{"formula": "non-crystalline GeS2", "case": "one Ne atom, at rest in the lowest-energy site of one cell, centered 3.13 Å from the nearest atom of the pristine glass, shortest contact Ne–S 3.15 Å", "xc": "r2SCAN+rVV10", "remark": "a learned potential made the glass", "neon partial charge from Bader analysis [e]": -0.03, "largest shift in position of a host atom [angstrom]": 0.03, "strain energy E_strain of the host glass [eV]": 0.00}